Crystal, Space group, System, Method, Remark, Result
C5 Nb2 Ti2 W1, No. 160, "neutral vacant C site (next to 6 Nb), 40-atom supercell, elemental reference states", r2SCAN, -, defect formation energy 0.40 eV
Ni1 Ru4 Y5, No. 123, -, r²SCAN+rVV10, -, average volume per atom 19.2 Å³/atom
Ba2 Mg6 Sn3, No. 189, -, HSE06, doubtful: it includes the strain energy of another functional's geometry, ΔHf -0.41 eV atom⁻¹
F1 Mo1 O4 Sc1(001) surface, No. 12, film thickness 14.8 Å, r²SCAN+D3(BJ), -, E_surf 0.55 J/m²
Ag7 Au3, No. 12, -, r2SCAN, -, average volume per atom 17.3 Å³/atom
Ga6 Hf1 Ti5, No. 71, -, HSE12, -, electronic DOS in a window of about ±0.4 eV centered on the Fermi energy 0.421 states/eV per atom
enargite-type Cu₃PSe₄, -, "C at the Se position (site 2 of 3), 1/16 substitution", MS-B86bl, doubtful: it includes the strain energy of another functional's geometry, substitution energy 2.43 eV
NaYO2, C2/c, "neutral H interstitial, 32-atom cell", PBEsol, -, total magnetic moment per cell 1 μB; largest atomic spin magnetic moment 0.084 μB